{"compound": "ZrSi2N4", "space_group": "Cc", "method": "PBE", "mean distance from the Zr site to its 4 nearest neighbours [Å]": 2.116}